TlCdCrBr$_{6}$ (P312, trigonal) / PBEsol+DMFT / calculated band gap: 1.71 eV
BaSrZr$_{2}$As$_{4}$O$_{16}$ (C2/m, monoclinic), +2.4% shear strain between [010] and [001] / HSE06 hybrid DFT / calculated band gap: 5.51 eV
Pb$_{2}$ZrSnO$_{6}$ (P4mm, tetragonal), on the lattice of Pb2ZrTiO6 / HSEsol / calculated band gap: 3.37 eV
PdSiTe (Pca2$_{1}$, orthorhombic), +3% biaxial strain in the (100) plane, other dimensions held / HSE06 hybrid DFT / calculated band gap: 0.00 eV